Calculated properties

crystal, space group, theory, result
UB2C, "R-3m, rhombohedral", DFT (r2SCAN), density 10.00 g/cm³; energy above competing phases 4 meV/atom; cohesive energy 6.86 eV/atom; states at Fermi level 0.27 per eV per atom
Ni14Nb2Ta2TiTe, "P-4m2, tetragonal", DFT (r2SCAN), net magnetic moment 0.00 μB per atom
NiI2O6, "Pa-3, cubic", r²SCAN+U, computed least direct gap 3.94 eV
Sc2SbTe, "P6_3/mmc, hexagonal", r²SCAN+rVV10, elongation of the equilibrium shape 1.2; flatness of the equilibrium shape 1; share of the equilibrium shape on its main form of face 44 %; mean surface energy of the equilibrium shape 0.96 J/m²; formation energy of a 5 nm particle -1.094 eV per atom; sphericity of the equilibrium shape 0.95